DFT results

Crystal & Space group & Theory & Remark & Formation enthalpy [eV atom⁻¹] \\
\hline
Sr₃La₄O₉ & R3 & DFT (PBEsol) & - & -3.1 \\
Ti₃Cu & Fm-3m & DFT-LDA & doubtful & 0.1 \\